According to a collision-limit estimate on CCSD(T)//PBE0-D3(BJ), the gas-phase reaction Ta(NMe2)2 → Ta(NMe2) + NMe2 (remark: not checked against measurements; the program warned about an electronic state) has a common logarithm of an upper bound on the high-pressure-limit rate constant in s⁻¹ at 200 °C of -25.1 and a common logarithm of an upper bound on the high-pressure-limit rate constant in s⁻¹ at 300 °C of -17.3.